r²SCAN run on orthorhombic RhOF (space group Pmn2_1, no. 31) finished: density = 6.86 g/cm³, energy above competing phases = 14 meV/atom, cohesive energy = 4.34 eV/atom